Compound, Method, Remark, Valence offset (film less substrate) [eV], Conduction offset (film less substrate) [eV]
R-3c TeO3(0001) on Pnma BaCu2Se2(001), r2SCAN+rVV10 with HSE06 band edges, -, -2.99, -1.53
NaTlO2(10-14) (R-3m) on top of TiO2(100) (P4_2/mnm), r2SCAN+rVV10 with HSE06 band edges, -, 0.610, -0.938
LiRhO2(0001) (R-3m) on top of Si(110) (Fd-3m), r2SCAN+rVV10 with HSE06 band edges, -, -1.72, 0.549
Fm-3m BaTe(100) on P21/m ZrSe3(001), r2SCAN+rVV10 with HSE06 band edges, -, 0.961, 2.06
P42/mnm TiO2(110) on F-43m BP(110), r2SCAN+rVV10 with HSE06 band edges, -, -1.93, -0.508
Si2CN4(100) (Aea2) on top of NdPdBi(110) (F-43m), r2SCAN+rVV10 with HSE06 band edges, 4f levels left out, -2.76, 2.79
R-3m KLaO2(0001) on Fm-3m K2O(111), r2SCAN+rVV10 with HSE06 band edges, -, -1.13, 0.788
Pca21 HfO2(100) on R-3m GeSb2Te4(0001), r2SCAN+rVV10 with HSE06 band edges, -, -3.25, 2.56
XeF4(10-2) (P2_1/c) on top of LaRhO3(001) (Pnma), r2SCAN+rVV10 with HSE06 band edges, -, -2.04, 0.456
"BaMoO4(101) (I4_1/a) on top of MoSe2(0001) (P6_3/mmc), coincidence cell 2", r2SCAN+rVV10 with HSE06 band edges, -, -1.44, 2.68
"NdSF(001) (P4/nmm) on top of CaS(100) (Fm-3m), coincidence cell 2", r2SCAN+rVV10 with HSE06 band edges, 4f levels left out, -1.32, -2.66
"RbLaS2(10-14) (R-3m) on top of Si3Ge(110) (P-4m2) [diamond structure (100)], coincidence cell 2", r2SCAN+rVV10 with HSE06 band edges, -, -2.17, 0.430
AlP(110) (F-43m) on top of CaF2(110) (Fm-3m), r2SCAN+rVV10 with HSE06 band edges, -, 5.93, -1.29
P21/c ZnAs2(100) on F-43m GaAs(100), r2SCAN+rVV10 with HSE06 band edges, -, -0.325, -0.751
Gd2Ti2O7(100) (Fd-3m) on top of Si2N2O(110) (Cmc2_1), r2SCAN+rVV10 with HSE06 band edges, 4f levels left out, 0.385, -1.77
SrO(100) (Fm-3m) on top of MgS(100) (Fm-3m), r2SCAN+rVV10 with HSE06 band edges, -, -1.99, -1.05